low-density amorphous InGaZnO4 (4.75 g/cm³), O atom (of a hydroxyl; neighbours Zn at 1.90 Å (which has 4 O), In at 2.12 Å (5 O); H at 0.992 Å; 0.99 Å from the defect) at interstitial H (charge -1; as a hydroxyl; nearest metals Zn at 2.5 Å, In at 2.7 Å, In at 2.7 Å, Ga at 2.9 Å and Ga at 3.6 Å) by r²SCAN (remark: such values missed their lab check; a learned potential made the glass; it may ionize in a larger cell; metals trap two of the electrons, and in HSE06 such forms are almost never as stable as charge +1) => quadrupole coupling C_Q of ¹⁷O 6.42 MHz, field-gradient asymmetry η 0.67